Simulation summary

When a Cr(Hf) center in m-hafnium oxide (charge 0, spin 1, about C1 symmetry, nucleus: Hf with 7 O at 2.05 to 2.26 Å, 3.28 Å from the atom with the most spin) is calculated with PBEsol on HSE06 geometries (remark: hardly checked against measurements for such a metal; the isotropic part lacks core polarization), the isotropic hyperfine coupling constant of ¹⁷⁷Hf is 8.14 MHz and the b(¹⁷⁷Hf) in A∥ = a + 2b is 0.45 MHz.